Calculated properties

Task: estimate the DFT-PBEsol result for KGaGe in P6<sub>3</sub>/mmc (remark: doubtful: the gap is so narrow that the bands may be inverted).
Answer: m<sub>h</sub>* (harmonic average over directions) 0.040 m₀

Task: estimate the N12 result for RbGaO2 in I-42d.
Answer: m<sub>h</sub>* (harmonic average over directions) 3.674 m₀